r2SCAN run on tetragonal Hf2PdSb3 (P-4m2, #115) finished: bulk modulus = 110 GPa
r²SCAN+U run on monoclinic CaO4SrV (C2, #5) finished: magnetic moment = 0.00 μ_B/atom